{"compound": "GeSnO4", "space_group": "Cmmm", "method": "DFT-PBE", "remark": "doubtful", "average high-frequency dielectric constant": 4.869, "isotropically averaged refractive index n(λ → ∞)": 2.207}
{"compound": "tetragonal Rb₂Mg₂SbBi", "space_group": "P4mm", "method": "PET-MAD-S 1.6 (machine-learned potential)", "remark": "without LO-TO splitting", "ω_max(Γ) [cm-1]": 254}
{"compound": "YSc3InN5", "space_group": "Cmmm", "method": "PET-OMat-S (machine-learned potential)", "polycrystalline shear wave velocity [km/s]": 4.724, "Debye characteristic temperature from elastic data [K]": 669.5}
{"compound": "chalcopyrite AgGaSe₂", "space_group": "I-42d", "method": "DFT-PBE", "calculated smallest valence-to-conduction band gap at the same k-point [eV]": 0.212, "measured": "band gap 1.83 eV"}
{"compound": "rhombohedral Sb₂Se₂Te", "space_group": "R-3m", "system": "biaxially strained by +1% in the (0001) plane", "method": "PBE+D3", "remark": "without LO-TO splitting", "ω_max(Γ) [cm-1]": 184}
{"compound": "monoclinic ordered Na₀.₅Li₀.₅AlO₂", "space_group": "C2/m", "system": "[001], [010] shear strain component = +3.6%", "method": "DFT-PBEsol", "remark": "without LO-TO splitting", "ω_max(Γ) [cm-1]": 691}
{"compound": "orthorhombic Ti₂PtNiSi₂ (titanium platinum nickel silicide)", "space_group": "Pmn2₁", "system": "+1.5% biaxial strain in (010), no Poisson relaxation", "method": "DFT-PBEsol", "density of electronic states g(E) within roughly 0.4 eV on either side of the Fermi level [states/eV per atom]": 0.509, "strain energy [meV atom⁻¹]": 8.497, "⟨σ_∥⟩ (tension positive) [GPa]": 6.600}
{"compound": "trigonal Mg₂SnO₄ (magnesium tin oxide)", "space_group": "P-3m1", "method": "MACE-MPA-0 (machine-learned potential)", "heat of formation [eV per atom]": -2.21}
{"compound": "rhombohedral ordered FeGe₀.₂₅Si₀.₇₅", "space_group": "R3", "system": "biaxially strained by -2% in the (0001) plane", "method": "MACE-MPA-0 (machine-learned potential)", "mean atomic volume [Å³/atom]": 10.9}
{"compound": "orthorhombic Ga₃P₂As", "space_group": "Imm2", "method": "DFT-r2SCAN", "calculated smallest valence-to-conduction band gap at the same k-point [eV]": 1.871}
{"compound": "monoclinic ordered Al₀.₂₅Ga₀.₇₅Te₀.₃₇₅Se₀.₃₇₅S₀.₂₅", "space_group": "Pm", "system": "under 1.5 GPa", "method": "r2SCAN+D3(BJ)", "a-axis length [Å]": 6.568, "cell parameter along the b axis [Å]": 3.807, "c-axis length [Å]": 15.89, "density [g/cm^3]": 4.831, "mean nearest-neighbour distance [Å]": 2.438, "d_min(Se–first shell) [Å]": 2.447}
{"compound": "orthorhombic Zr₂GeO₆", "space_group": "Immm", "method": "SevenNet-l3i5 (machine-learned potential)", "mean atomic volume [Å³/atom]": 10.8}
{"compound": "zinc-blende AlP", "space_group": "F-43m", "system": "+0.75% uniaxial strain along [001]", "method": "BLYP+D3(BJ)", "mean atomic volume [Å³/atom]": 20.5}
{"compound": "CaCo4O8", "space_group": "R-3m", "method": "DFT-PBE", "maximum local spin moment [μB]": 0.431}
{"compound": "monoclinic ordered PbS₀.₅Se₀.₂₅Te₀.₂₅", "space_group": "Pm", "method": "r2SCAN+rVV10", "density [g/cm^3]": 7.676, "mean nearest-neighbour distance [Å]": 2.888, "a-axis length [Å]": 4.375, "cell parameter along the b axis [Å]": 4.335, "c-axis length [Å]": 12.54, "β angle of the conventional unit cell [degrees]": 90.19}
{"compound": "tetragonal Th₂N₂S", "space_group": "I4/mmm", "method": "DFT-r2SCAN", "mean atomic volume [Å³/atom]": 19.8}